Ge3As2Te6 in R3m / rev-vdW-DF2 / mass per unit volume 6.15 g/cm3 / energy relative to competing phases 4 meV atom⁻¹; vs observed: Ge3As2Te6 (trigonal, R-3m): density = 6.29 g/cm³ (X-ray density)
Sr2Gd5Sb3Te4 in I4/mmm / r²SCAN / mass per unit volume 6.75 g/cm3 / cohesive energy (E_coh) 4.48 eV atom⁻¹ / D(E_F) 0.331 per eV per atom